First-principles data

formula, symmetry, system, theory, remark, result, lab value
elemental tin(0001) surface, "P63/mmc, No. 194", "film thickness: 23.0 Å, termination: H", RPBE, doubtful, "near-Fermi-level density of states (DOS, window half-width ≈ 0.2 eV) 0.023 states/eV per atom", -
ordered NiP0.5As0.5(010) surface, "C2/m, No. 12", 8.7 Å thick film, r2SCAN, -, "near-Fermi-level density of states (DOS, window half-width ≈ 0.2 eV) 0.422 states/eV per atom", -
MnAlO3, "P-1, No. 2", -, PBE, -, highest spin moment of any atom 3.039 μ_B, -
2H-carborundum(10-10) surface, -, "film thickness: 8.0 Å, termination: H", PBEsol, -, electron affinity 2.15 eV, -
GaAl3O6, R3, "neutral Ga vacancy, 40-atom cell", PBE+D4, -, net spin magnetization integrated over the cell 3 μ_B; highest spin moment of any atom 0.552 μ_B, -
HfZrNbS6, Cm, "P substituting for S (next to 1 Nb and 2 Zr), 5.56% P", PBE+D3(BJ), -, "near-Fermi-level density of states (DOS, window half-width ≈ 0.4 eV) 0.259 states/eV per atom", -
In2AlP3, "P3m1, No. 156", "P_Al^{0}, periodic cell with 24 atoms", PBEsol+D3(BJ), -, theoretical energy gap between occupied and unoccupied states 0.000 eV, -
W2MoS3O6, "Cmmm, No. 65", -, PBEsol, -, mass density 4.992 g/cm^3; average nearest-neighbor distance 2.008 Å; a 8.485 Å; b-axis length 12.41 Å; c-axis length 4.145 Å; average distance between O and its 2 nearest neighbours 1.957 Å, -
AlB2N3(11-20) surface, "P3m1, No. 156", 5.5 Å thick film, PET-MAD-S 1.6 (machine-learned potential), -, surface energy γ 0.51 J/m^2, -
In2Sn, C2/m, -, PBE, -, "near-Fermi-level density of states (DOS, window half-width ≈ 0.2 eV) 0.501 states/eV per atom; ⟨vF⟩ 11.69 10⁵ m/s", -
PtTe, "R-3m, No. 166", +1% biaxial strain in the (0001) plane, rev-vdW-DF2, -, "near-Fermi-level density of states (DOS, window half-width ≈ 0.4 eV) 0.483 states/eV per atom", -
alpha-titanium(0001) surface, "P63/mmc, No. 194", 6.8 Å thick film, MEAM (force field), -, surface energy γ 2.14 J/m^2, Ti (P63/mmc): mean surface energy = 1.7 J/m²
sodium lanthanum disulfide(110) surface, "I41/amd, No. 141", 8.1 Å thick film, PBEsol, -, electron affinity 2.33 eV, -
zinc monoxide, "F-43m, No. 216", "V_O^{0}, periodic cell with 32 atoms", PBE0@PBE, -, theoretical largest eigenvalue gap in the neighborhood of the Fermi level 3.329 eV; theoretical energy gap between occupied and unoccupied states 3.329 eV, "undoped ZnO (zinc blende, F-43m): band gap = 3.27 eV"
Te5Se, "C2, No. 5", -, PBE+D3(BJ), -, maximum phonon frequency at Γ (simulation cell) 148.3 cm^-1; alloy formation energy referenced to the P3121 phases of tellurium and selenium -2.724 meV/atom, -
ordered Sc0.5In0.5N(010) surface, "Pmmn, No. 59", 9.0 Å thick film, RPBE, -, theoretical lowest direct band-gap energy E_dir 2.034 eV, -